First-principles data

When Al11AuMg17 (Cm, no. 8) is calculated with r2SCAN, the magnetic moment is 0.00 μ_B/atom.

We ran r2SCAN on InNi3 (P6_3/mmc, no. 194) and found that its magnetic moment is 0.00 μ_B/atom.

When GaHf4C2 (Cmcm, no. 63) is calculated with r2SCAN, the magnetic moment is 0.00 μ_B/atom.

We ran r2SCAN on TiVN2 (P4/mmm) and found that its magnetic moment is 0.00 μ_B/atom.